clean NiAl(110), O atom (bonded to H and C, and to Al of the surface) of intact adsorbed EtOH, coverage 1.08 per nm²
functional: r2SCAN on r2SCAN+rVV10 geometries
net Bader charge of the oxygen atom in the ground state: -1.32 e
Bader charge on O in the core-hole state, including the charge of the hole: -0.91 e
change in adsorbate Bader electron population from the ground state to the core-hole state (overestimates electron transfer): 0.42

zircon-type HfSiO4, H_i–H_i center, charge -2, atom: O with 1 Si at 1.73 Å and 2 Hf at 2.08 to 2.10 Å, 2.1 Å from the defect
functional: DFT (r2SCAN)
net Bader charge on O in the ground state: -1.40 e
Δq_Bader(O) relative to the pristine bulk: 0.08 e

4H-SiC(0001) surface with each topmost Si atom capped by one H atom, O atom (in OH; bonded to H, and to Si of the surface; accepting an H bond from O) of reacted O2 (split into 2 × OH (with H from the slab, on Si)), coverage 1.02 per nm²
functional: r2SCAN on r2SCAN+rVV10 geometries
remark: other products may be lower
net Bader charge of the oxygen atom in the ground state: -1.46 e
Bader charge on O in the core-hole state, including the charge of the hole: -0.86 e
change in adsorbate Bader electron population from the ground state to the core-hole state (overestimates electron transfer): 0.20

hydroxylated α-Al2O3(0001) (15.3 bridging OH/nm²), surface O atom (bonded to 2 Al, and to Hf of the adsorbate; accepting an H bond from O; level with the adsorbate-free surface's top heavy atom) beside the adsorbed product of the step O-HfCl3* + H2O → O-HfCl2(OH)* + HCl (earlier: HfCl4 binds at O-H and loses Cl as HCl), coverage 0.73 per nm²
functional: r2SCAN on r2SCAN+rVV10 geometries
remark: the product may have lower forms
net Bader charge of the oxygen atom in the ground state: -1.47 e
Bader charge on O in the core-hole state, including the charge of the hole: -0.86 e

amorphous InGaZnO4 surface with OH at an areal density of 6.9 nm⁻², surface O atom (bonded to H and 2 Zn, and to Si of the adsorbate; 1.7 Å below the adsorbate-free surface's top heavy atom) beside intact adsorbed SiCl4, coverage 0.86 per nm²
functional: r2SCAN on r2SCAN+rVV10 geometries
remark: one small patch, and a learned potential made the glass; the surface is metastable, as it has a lower form; at best metastable, as a reacted form is lower
net Bader charge of the oxygen atom in the ground state: -1.43 e
Bader charge on O in the core-hole state, including the charge of the hole: -0.92 e

monoclinic HfO2(010) between TiN(001) electrodes with 3.7 more O per nm², O atom (bonded to 1 Al at 1.87 Å, 2 Hf at 2.08 to 2.56 Å and 1 Ti at 2.08 Å; bonded to the added Al; 2.0 Å into the monoclinic HfO2(010) from the electrode's outer plane) at Al on N's site (2.4 Å into the monoclinic HfO2(010) from the electrode's outer plane) in a stack
functional: DFT (r2SCAN)
remark: one small model of the interface; includes a wider rearrangement of the stack; atoms move off their sites
ground-state net Bader charge on the oxygen atom: -1.49 e
increase in electron population on the core-hole atom from states within about 1 eV of the Fermi energy: -0.01

hydroxylated α-cristobalite SiO2(101) (single silanols, 4.9 OH/nm²), surface O atom (bonded to Si, and to Si of the adsorbate; 0.1 Å above the adsorbate-free surface's top heavy atom) beside the adsorbed product of the step O-SiHCl2* + H2O → O-SiHCl(OH)* + HCl (earlier: SiHCl3 binds at O-H and loses Cl as HCl), coverage 0.61 per nm²
functional: r2SCAN on r2SCAN+rVV10 geometries
remark: the product may have lower forms
net Bader charge of the oxygen atom in the ground state: -1.63 e
Bader charge on O in the core-hole state, including the charge of the hole: -0.91 e

ZrHfO4 (Pc), V_Zr–H_i center, polar orthorhombic phase, Hf and Zr in alternate (001) planes, charge -3, atom: O with 2 Hf at 2.06 to 2.09 Å and 1 Zr at 2.13 Å, 2.3 Å from the defect
functional: DFT (r2SCAN)
net Bader charge on O in the ground state: -1.27 e
Δq_Bader(O) relative to the pristine bulk: 0.07 e

monoclinic HfO2 (P21/c), Si on Hf's site next to a vacancy of O, charge -2, on the O site with 3 Hf at 2.04 to 2.14 Å, atom: O with 1 Si at 1.76 Å and 2 Hf at 2.05 to 2.17 Å, 1.8 Å from the defect
functional: DFT (r2SCAN)
net Bader charge on O in the ground state: -1.47 e
Δq_Bader(O) relative to the pristine bulk: -0.18 e

pristine Ir(111), O atom (in C4CrO4; bonded to C; O-C 1.17 Å) of reacted Cr(CO)6 (split into C4CrO4 (on Ir) and 2 × CO (on Ir)), coverage 0.98 per nm²
functional: r2SCAN on r2SCAN+rVV10 geometries
remark: other products may be lower
net Bader charge of the oxygen atom in the ground state: -1.14 e
Bader charge on O in the core-hole state, including the charge of the hole: -0.74 e
change in adsorbate Bader electron population from the ground state to the core-hole state (overestimates electron transfer): 0.86

Ti3AlC(001)/m-HfO2(001)/Ti3AlC(001) stack, O atom (bonded to 3 Hf at 2.05 to 2.19 Å and 1 La at 2.55 Å; bonded to the added La; 4.2 Å into the monoclinic HfO2(001) from the electrode's outer plane) at La on Hf's site (2.8 Å into the monoclinic HfO2(001) from the electrode's outer plane) in a stack
functional: DFT (r2SCAN)
remark: one small model of the interface; the stack's own moments are left out
ground-state net Bader charge on the oxygen atom: -1.36 e
increase in electron population on the core-hole atom from states within about 1 eV of the Fermi energy: 0.00

additional O atom in a-MoN, in one cell, at the most stable site, with nearby atoms Mo 1.96, Mo 2.01, Mo 2.31 Å away
functional: DFT (r2SCAN)
remark: a most stable site has a host atom moved to another place, and a lower one may have been missed; a learned potential made the glass
O net atomic charge (Bader partitioning): -1.12 e
partial atomic volume Ω_O (rough estimate): 3.7 Å³
displacement of the most displaced host atom (N): 2.99 Å

monoclinic Ga2O3, Ge_Ga defect, charge +1, on the Ga site with 4 O at 1.84 to 1.87 Å, atom: O with 1 Ge at 1.78 Å and 3 Ga at 2.06 to 2.18 Å, 1.8 Å from the defect
functional: DFT (r2SCAN)
net Bader charge on O in the ground state: -1.30 e
Δq_Bader(O) relative to the pristine bulk: 0.01 e

pristine Ru(0001), O atom (bonded to H and C, and to Ru of the surface) of intact adsorbed MeOH, coverage 0.99 per nm²
functional: r2SCAN on r2SCAN+rVV10 geometries
net Bader charge of the oxygen atom in the ground state: -1.18 e
Bader charge on O in the core-hole state, including the charge of the hole: -1.11 e
change in adsorbate Bader electron population from the ground state to the core-hole state (overestimates electron transfer): 0.47

rhombohedral AlLaO3, F_O defect, charge +1, atom: O with 2 Al at 1.82 to 1.89 Å and 4 La at 2.53 to 2.88 Å, 3.8 Å from the defect
functional: DFT (r2SCAN)
net Bader charge on O in the ground state: -1.57 e
Δq_Bader(O) relative to the pristine bulk: -0.02 e

monoclinic ZrO2 (P2_1/c), Sn_Zr defect, charge 0, atom: O with 1 Sn at 2.10 Å and 3 Zr at 2.20 to 2.33 Å, 2.1 Å from the defect
functional: DFT (r2SCAN)
net Bader charge on O in the ground state: -1.33 e
Δq_Bader(O) relative to the pristine bulk: 0.03 e